Computed values

Q: What does HSE06-D3(BJ)//r2SCAN+rVV10 give for the etch step F2(g) → 2 F (together on the site's own Ge), with the surface's Ge-Ge and Ge-Ge parted, and Ge-Ge formed (the first reaction of F2 near the Ge-H end group's bond of (*Ge)(*GeH)2GeH) on (110)-oriented germanium in which every top surface atom carries one H atom (1.36 nm² surface cell) (remark: its k-points omit Γ, so the gap may be too wide)?
A: The calculated gap between the highest occupied and lowest unoccupied levels of the thin slab before reaction, including surface states is 2.47 eV, the HOMO level of the slab before the etch step (E_vac = 0) is -5.13 eV, the lowest unoccupied level of the slab relative to the vacuum level before reaction is -2.66 eV and the calculated electronic gap of the thin slab model with surface-bound products, counting surface states is 1.75 eV.

Task: estimate the r2SCAN+rVV10 result for the reaction Si-H* + SiH(NMe2)3 → Si-NMe2* + SiH2(NMe2)2 (ligand's swap with surface hydrogen) on Si(100)-2×1 fully terminated by H–Si–Si–H dimers (1.18 nm² supercell) (remark: its k-points omit Γ, so the gap may be too wide).
Answer: calculated gap between the highest occupied and lowest unoccupied levels of the unreacted thin slab (surface states included) 1.69 eV and calculated HOMO–LUMO gap of the thin slab after reaction (including surface states, any gaseous by-product removed) 1.60 eV

Task: estimate the r2SCAN+rVV10 result for the reaction In(CH3)3(g) → In(CH3)2* + CH3* (dissociative adsorption; In(CH3)2 goes to the P atom and CH3 to the In atom) at two top atoms that face each other across a trough (bare In and bare P) on clean InP(110) surface (1.47 nm² supercell) (remark: its k-points omit Γ, so the gap may be too wide; the saddle covers only a later part of the step; the saddle may be that of another motion).
Answer: calculated band gap Eg of the thin slab with surface states at the transition-state geometry 1.82 eV

Q: What does HSE06-D3(BJ)//r2SCAN+rVV10 give for the reaction O-SiH3* + AcOH → O-SiH2(OAc)* + H2 (co-reactant's ligand exchange; following O-H* + SiH3(NiPr2) → O-SiH3* + HNiPr2; the grafted Si is bonded to one O of the surface) on α-cristobalite SiO2(101) surface with 4.9 single silanol groups/nm² (1.63 nm² supercell)?
A: The calculated gap between the highest occupied and lowest unoccupied levels of the unreacted thin slab (surface states included) is 7.51 eV, the E_HOMO (slab, vs. vacuum, before reaction) is -8.86 eV, the slab LUMO energy relative to vacuum before the reaction step is -1.35 eV, the calculated band gap Eg of the thin slab with surface states at the transition-state geometry is 5.47 eV, the calculated HOMO–LUMO gap of the thin slab after reaction (including surface states, any gaseous by-product removed) is 6.83 eV and the vacuum-referenced highest occupied level of the reacted slab once any volatile product has desorbed is -8.31 eV.

Q: What does HSE06-D3(BJ)//r2SCAN+rVV10 give for the reaction NH2* + H* → NH3(g) (recombinative desorption) at two neighbouring top atoms (Ga-NH2 and Ga-H) on otherwise H-covered Al0.5Ga0.5N(0001) (H on three top atoms in four, 1.02 nm² cell) (remark: its k-points omit Γ, so the gap may be too wide; one random arrangement of the alloy; the initial surface has a lower form; the surface rearranged as it relaxed)?
A: The calculated gap between the highest occupied and lowest unoccupied levels of the unreacted thin slab (surface states included) is 4.61 eV, the E_HOMO (slab, vs. vacuum, before reaction) is -7.67 eV and the slab LUMO energy relative to vacuum before the reaction step is -3.06 eV.

Task: estimate the r2SCAN+rVV10 result for the etch step *SbH2 + *SbH → *Sb + SbH3(g) (SbH3 forming from SbH2 and a neighbouring SbH; once the site has reacted with 3 HCl) on bare (110) surface of GaSb (1.58 nm² surface cell) (remark: its k-points omit Γ, so the gap may be too wide; the initial surface may have a lower form).
Answer: calculated gap between the highest occupied and lowest unoccupied levels of the thin slab before reaction, including surface states 1.33 eV

Task: estimate the r2SCAN+rVV10 result for the etch step (*N)2(*NH)SiH + HF(g) → (*N)(*NH)SiHF + *NH (HF breaking the Si-N back bond (to *N)) on β-Si3N4(0001) with 6.0 Si-H and 6.0 NH per nm² (1.50 nm² surface cell).
Answer: calculated gap between the highest occupied and lowest unoccupied levels of the thin slab before reaction, including surface states 4.51 eV and calculated electronic gap of the thin slab model with surface-bound products, counting surface states 4.54 eV

Task: estimate the HSE06-D3(BJ)//r2SCAN+rVV10 result for the reaction GaCl3(g) + H* → GaCl2* + HCl(g) (exchange with a surface group; the molecule's Cl atom bonds to the surface group's H atom, and the rest of the molecule stays on the surface) at a surface P atom on (2 × 2) reconstruction of H-covered GaP(001) (all dimers bearing one H, surface cell of 1.18 nm²) (remark: its k-points omit Γ, so the gap may be too wide).
Answer: calculated gap between the highest occupied and lowest unoccupied levels of the unreacted thin slab (surface states included) 2.46 eV, E_HOMO (slab, vs. vacuum, before reaction) -5.36 eV, slab LUMO energy relative to vacuum before the reaction step -2.90 eV, calculated HOMO–LUMO gap of the thin slab after reaction (including surface states, any gaseous by-product removed) 2.42 eV, vacuum-referenced highest occupied level of the reacted slab once any volatile product has desorbed -5.75 eV and vacuum-referenced LUMO level of the slab after the step and desorption of any gaseous product -3.33 eV